Simulation summary

BaPbHf2O6 (space group #8) | r2SCAN | conduction-band effective mass 0.91 m_e